rev-vdW-DF2 run on CH3CHOH* dissociation to CH3CHO* + H* at the (0001) surface of ruthenium (remark: not checked against measurements) finished: reaction energy with each species adsorbed separately = -0.52 eV
transition-state theory on r2SCAN+rVV10 run on stepped silicon (001)-(2×1) surface, rebonded SB edge structure, all other surface sites capped by H, reaction SiH3Cl(g) → SiH3* + Cl* (dissociative adsorption) at two neighbouring rebonded atoms at a step's foot (bare Si and bare Si), 4.73 nm² cell (remark: this method missed its lab check on barriers) finished: log10 r (r in s⁻¹ per free site), from the gas phase at 1 Torr and 400 °C = 2.3, log10 r (r in s⁻¹ per free site), from the gas phase at 1 Torr and 600 °C = 2.3, log10 r (r in s⁻¹ per free site), from the gas phase at 1 Torr and 800 °C = 2.3, log10 r (r in s⁻¹ per free site), from the gas phase at 1 Torr and 1000 °C = 2.4, log₁₀ of the first-order rate constant for reaction from the adsorbed state, in s⁻¹, at 400 °C = 10.0, log₁₀ of the first-order rate constant for reaction from the adsorbed state, in s⁻¹, at 600 °C = 10.3